compound	symmetry	method	average DOS within approximately ±0.4 eV of the Fermi level [states/eV per atom]
Ag3Cu4	P1, #1	HSE03	0.237
Ta2W3C5	P-6m2	vdW-DF-cx	0.421